Calculated properties

Calculations on the Zn3S2Se (010) surface (Imm2) (thickness t = 17.3 Å) with Stillinger-Weber (force field) yield a surface energy γ of 1.14 J/m^2.
With WC, we obtain for the CoFe (100) surface (Cmmm) (thickness t = 5.6 Å) (remark: doubtful: it includes the strain energy of another functional's geometry) a surface energy γ of 3.62 J/m^2.
Calculations on the ordered Mg0.25Zn0.75O (010) surface (Amm2) (thickness t = 7.8 Å) with MACE-MPA-0 (machine-learned potential) yield a surface energy γ of 2.29 J/m^2.
Calculations on the ordered In0.4Ga0.4Al0.2P (010) surface (Imm2) (thickness t = 4.0 Å) with DFT (PBEsol) yield a surface energy γ of 0.66 J/m^2.